First-principles data

r2SCAN+rVV10 gives In4GaBi3 (C2/m) a reflectance (450 nm) of 83 %, a reflectance (550 nm) of 83 %, a reflectance (633 nm) of 82 % and a reflectance (650 nm) of 82 %.
DFT (r2SCAN) predicts that monoclinic Ag5Cu2La5 (C2/m) has a reflectance (450 nm) of 43 %, a reflectance (550 nm) of 55 %, a reflectance (633 nm) of 67 % and a reflectance (650 nm) of 68 %.
DFT (r2SCAN) gives Sr5PdAu2 (I4/mcm) a reflectance (450 nm) of 43 %, a reflectance (550 nm) of 62 %, a reflectance (633 nm) of 66 % and a reflectance (650 nm) of 68 %.
DFT (r2SCAN) predicts that cubic BrCeCu6O8 (Fm-3m) has a reflectance (450 nm) of 25 %, a reflectance (550 nm) of 25 %, a reflectance (633 nm) of 27 % and a reflectance (650 nm) of 26 %.
DFT (r2SCAN) gives tetragonal Au4Ge3SiSr2 (P-4m2) a reflectance (450 nm) of 46 %, a reflectance (550 nm) of 48 %, a reflectance (633 nm) of 56 % and a reflectance (650 nm) of 57 %.
DFT (r2SCAN) gives tetragonal Pd3Sc2Sr (P4/mmm) a reflectance (450 nm) of 37 %, a reflectance (550 nm) of 49 %, a reflectance (633 nm) of 59 % and a reflectance (650 nm) of 61 %.
DFT (r2SCAN) gives hexagonal Al2PZr6 (P-62m) a reflectance (450 nm) of 41 %, a reflectance (550 nm) of 48 %, a reflectance (633 nm) of 57 % and a reflectance (650 nm) of 57 %.
DFT (r2SCAN) gives orthorhombic Mg2Sc4Zr (Cmmm) a reflectance (450 nm) of 55 %, a reflectance (550 nm) of 58 %, a reflectance (633 nm) of 65 % and a reflectance (650 nm) of 66 %.
DFT (r2SCAN) gives SrPdSn2 (Cmcm) a reflectance (450 nm) of 44 %, a reflectance (550 nm) of 44 %, a reflectance (633 nm) of 50 % and a reflectance (650 nm) of 51 %.
DFT (r2SCAN) predicts that rhombohedral Ba3In2Pt7 (R-3m) has a reflectance (450 nm) of 51 %, a reflectance (550 nm) of 57 %, a reflectance (633 nm) of 58 % and a reflectance (650 nm) of 58 %.
r2SCAN+rVV10 predicts that IrTeSe (P3m1) has a reflectance (450 nm) of 43 %, a reflectance (550 nm) of 39 %, a reflectance (633 nm) of 39 % and a reflectance (650 nm) of 42 %.
DFT (r2SCAN) gives orthorhombic BiPd2Te (Pbcm) a reflectance (450 nm) of 56 %, a reflectance (550 nm) of 66 %, a reflectance (633 nm) of 72 % and a reflectance (650 nm) of 73 %.